Calculated properties

| crystal | space group | case | functional | result | measured |
|---|---|---|---|---|---|
| CuPS$_3$ | P4$_2$/mnm | under an applied pressure of 2 GPa | MACE-MPA-0 (machine-learned potential) | volume per atom 20.2 Å^3/atom | - |
| ordered Na$_{0.5}$Li$_{0.5}$O | P-6m2 | - | BEEF-vdW | lowest optical-branch frequency at the BZ center (negative for an imaginary mode) -174.7 cm-1 | - |
| ordered GaSb$_{0.2}$As$_{0.8}$ | I-4 | - | HSE06 | formation energy per atom -0.41 eV atom⁻¹ | - |
| Pt4NbV3 | I4/mmm | - | PET-MAD-S 1.6 (machine-learned potential) | formation energy per atom -0.61 eV atom⁻¹ | - |
| Ta$_2$Nb$_2$CN | P-3m1 | - | r²SCAN | resistivity ρ at 300 K 18.7 μΩ·cm | - |
| chalcopyrite ZnSiAs2 | I-42d | - | r²SCAN | highest Γ-point phonon frequency of the simulation cell 395.8 cm-1 | - |
| NaIrTe$_2$ | R3m | - | LDA | orientationally averaged effective hole mass (harmonic average) 0.472 m0 | - |
| Nb8Cu | I4/mmm | - | r²SCAN | density 8.556 g/cc; average nearest-neighbor distance 2.797 angstrom; lattice constant a 9.621 angstrom; unit-cell parameter c 3.383 angstrom; average Cu-site bond length (14 nearest neighbors) 2.982 angstrom | - |
| PdPtSi$_2$ | Pmn2$_1$ | - | GGA-PBEsol | formation energy per atom -0.69 eV atom⁻¹ | - |
| YNi4Al | Cmmm | - | HSE06 | elastic Debye temperature θ$_D$ 426.6 K | YNi4Al (Haucke compound, P6/mmm): Debye temperature 449.4 K (polycrystal, calorimetric, low-temperature calorimetry) |
| Nb3V2Cr | P2/m | - | HSE06 | volume per atom 15.3 Å^3/atom | - |
| VW$_2$Mo$_5$ | I4/mmm | - | r²SCAN | density 12.11 g/cc; average nearest-neighbor distance 2.707 angstrom; lattice constant a 4.431 angstrom; unit-cell parameter c 12.55 angstrom; average V-site bond length (8 nearest neighbors) 2.704 angstrom | - |